Computed values

compound; space group; functional; remark; ω_max(Γ) [cm-1]
Sc2Cl2I3Br; P1; rVV10; without LO-TO splitting; 296